Computed values

crystal, system, theory, remark, average bond length at the dopant site (9 nearest neighbors) [Å]
rhombohedral LaCuO₃, "Sc atom occupying a La lattice site, 1 in 8", DFT-r2SCAN, doubtful: the result may have an error that comes from the set-up or the analysis, 2.476